PBEsol ΔSCF on r²SCAN+rVV10 geometries gives a surface Al atom (bonded to 5 O, and to N of the adsorbate; 1.9 Å below the adsorbate-free surface's top heavy atom) beside intact adsorbed tBuNH2 on non-crystalline Al2O3 carrying 7.2 OH per nm² of surface (0.90 nm⁻² coverage) (remark: one small patch, and a learned potential made the glass; the surface is metastable, as it has a lower form) a core-level Al 2p3/2 binding-energy shift (relative to the substrate's own line) of 0.60 eV.